Computed values

Q: What does ωB97M-V/C-PCM//B3LYP-D4 give for the aqueous-phase hydrolysis of the In-N linkage by H$_{3}$O⁺ in the In(OH)$_{2}$(H$_{2}$O)-NH$_{2}$ cluster representing InN (microsolvated by 3 additional H2O, c(etchant) = 1 mol/L, bond hydrolysis) (remark: this method missed its lab check; the change with temperature is unreliable; the metal has fewer neighbors than in many solids, so may react far more easily than its film; the metal may hold too few waters; ωB97M-V's barriers on metals are below measured ones)?
A: The common logarithm of the transition-state theory (TST) rate per bond per second in 1 molar etchant at 80 °C is 3.4 and the common logarithm of the transition-state theory (TST) rate per bond per second in 1 molar etchant at 160 °C is 5.1.

Q: What does r²SCAN-D4/SMD//B3LYP-D4 give for the wet-etch step in which HBr in water breaks the Al-O bond of the Al$_{2}$O$_{3}$ cluster model Al(OH)$_{2}$(H$_{2}$O)-OAl(OH)$_{2}$(H$_{2}$O) (microsolvated by 3 additional H2O, c(preassociated etchant) = 1 mol/L, direct path without an adduct) (remark: this method missed its lab check; the change with temperature is unreliable; the metal has fewer neighbors than in many solids, so may react far more easily than its film; the metal may hold too few waters; ωB97M-V's barriers on metals are below measured ones; forms with a further bridge, which can be much lower, were left out)?
A: The log10 of the per-bond transition state theory rate in s⁻¹ at 80 °C with 1 M preformed etchant complex is 3.6.

Q: What does PBE0-D3(BJ)/SMD//B3LYP-D4 give for hydrolytic Si–N scission mediated by aqueous NH$_{3}$ in a Si(NH$_{2}$)(OH)$_{2}$-NHSiH$_{3}$ cluster representing silicon nitride (associative pathway, 3 additional explicit waters, etchant concentration 1 mol/L) (remark: this method missed its lab check; the change with temperature is unreliable; ωB97M-V's Si-N barriers are far below those from measured etch rates)?
A: The common logarithm of the transition-state theory (TST) rate per bond per second in 1 molar etchant at 80 °C is 4.0.

Task: estimate the ωB97M-V/C-PCM//B3LYP-D4 result for NbO(OH)2–ONbO(OH)2 + H2O (aqueous Nb–O cleavage, Nb2O5 cluster model) (3 extra explicit H2O, pure water, hydrolysis reaction) (remark: this method missed its lab check; the change with temperature is unreliable; the metal has fewer neighbors than in many solids, so may react far more easily than its film; the metal may hold too few waters; ωB97M-V's barriers on metals are below measured ones; forms with a further bridge, which can be much lower, were left out).
Answer: log₁₀(k$_{TST}$/s⁻¹) per bond (pure H₂O, 80 °C) 5.2 and log₁₀(k$_{TST}$/s⁻¹) per bond (pure H₂O, 160 °C) 6.5

Task: estimate the PBE0-D3(BJ)/SMD//B3LYP-D4 result for the aluminum silicate model compound SiF$_{3}$-OAl(OH)$_{2}$(H$_{2}$O) undergoing Si–O cleavage by HF$_{2}$⁻ in aqueous medium (associative pathway, 3 additional explicit waters, etchant concentration 1 mol/L) (remark: this method missed its lab check; the change with temperature is unreliable; another path, with a much lower barrier, may be taken instead; the metal has fewer neighbors than in many solids, so may react far more easily than its film; the metal may hold too few waters; forms with a further bridge, which can be much lower, were left out).
Answer: common logarithm of the transition-state theory (TST) rate per bond per second in 1 molar etchant at 80 °C 7.2

Q: What does PBE0-D3(BJ)/SMD//B3LYP-D4 give for the rupture by HF in an aqueous medium of the silicon-silicon bond in the Si(OH)$_{3}$-Si(GeH$_{3}$)$_{3}$ cluster used to model SiGe (associative pathway, 3 additional explicit waters, etchant concentration 1 mol/L) (remark: this method missed its lab check; the change with temperature is unreliable)?
A: The common logarithm of the transition-state theory (TST) rate per bond per second in 1 molar etchant at 80 °C is 2.7.

Q: What does r²SCAN-D4/SMD//B3LYP-D4 give for the cleavage of the Y–O bond by H$_{2}$O$_{2}$ (O–O bond retained) in water for the Y(OH)$_{2}$(H$_{2}$O)-OY(OH)$_{2}$(H$_{2}$O) cluster model of Y$_{2}$O$_{3}$ (3 additional explicit water molecules, 1 M etchant, pathway in which the metal first binds the incoming group) (remark: this method missed its lab check; the change with temperature is unreliable; the metal has fewer neighbors than in many solids, so may react far more easily than its film; the metal may hold too few waters; ωB97M-V's barriers on metals are below measured ones; forms with a further bridge, which can be much lower, were left out)?
A: The common logarithm of the transition-state theory (TST) rate per bond per second in 1 molar etchant at 80 °C is 6.2.

Task: estimate the LC-ωPBE-D3(BJ)/SMD//B3LYP-D4 result for the wet-etch step in which aqueous NH$_{2}$O⁻ breaks the SiHF-Si bond on a Si(100)-like edge of the H-capped Si10 cage (associative pathway, 3 additional explicit waters, etchant concentration 1 mol/L) (remark: this method missed its lab check; the change with temperature is unreliable; another path, with a much lower barrier, may be taken instead).
Answer: common logarithm of the transition-state theory (TST) rate per bond per second in 1 molar etchant at 80 °C 4.2

Q: What does ωB97M-V/C-PCM//B3LYP-D4 give for ClO⁻ oxidation of the Si–H bond in Si(OSiH$_{3}$)$_{2}$(SiH$_{3}$)-H in water (cluster model of native oxide on Si) (3 additional explicit water molecules, 1 M etchant, stepwise oxidation) (remark: this method missed its lab check; the change with temperature is unreliable; only the oxidant's O transfer was searched, and its Cl transfer may be much faster)?
A: The common logarithm of the transition-state theory (TST) rate per bond per second in 1 molar etchant at 80 °C is 1.4.

Task: estimate the LC-ωPBE-D3(BJ)/SMD//B3LYP-D4 result for the aqueous reaction between the NH$_{2}$O⁻ anion and Si(OH)$_{3}$-H that breaks the Si–H bond (associative pathway, 3 additional explicit waters, etchant concentration 1 mol/L) (remark: this method missed its lab check; the change with temperature is unreliable).
Answer: common logarithm of the transition-state theory (TST) rate per bond per second in 1 molar etchant at 80 °C 2.5